Calculated properties

When a slab model of the cubic HfO2 (110) surface (Fm-3m, free-standing, 8 cation layers) (H2O uptake: 2 per 36 Å² per face) is calculated with r2SCAN+rVV10 (remark: not checked against measurements; the film left that phase as it relaxed, and what it became depends on the search), the excess stress per surface in the direction of the 5.04 Å cell edge (positive values tensile) is -2.61 N/m, the surface excess stress per side of the slab, at right angles to the 5.04 Å cell axis (negative if compressive) is -4.02 N/m and the absolute off-diagonal in-plane component of the excess stress tensor per face, with one axis along the 5.04 Å cell edge is 0.04 N/m. We ran r2SCAN+rVV10 on a free-standing (001) film of 6 cation layers cut from polar orthorhombic (Pca21) Hf0.5Zr0.5O2 (polar axis c, Hf and Zr in alternate planes, with 2 H2O taken up on each face per 26 Å² cell, faces named by its polarization as cut) (remark: not checked against measurements; the film left that phase as it relaxed, and what it became depends on the search) and found that its excess stress per surface in the direction of the 5.04 Å cell edge (positive values tensile) is -8.90 N/m, its surface excess stress per side of the slab, at right angles to the 5.04 Å cell axis (negative if compressive) is -6.07 N/m and its absolute off-diagonal in-plane component of the excess stress tensor per face, with one axis along the 5.04 Å cell edge is 0.02 N/m.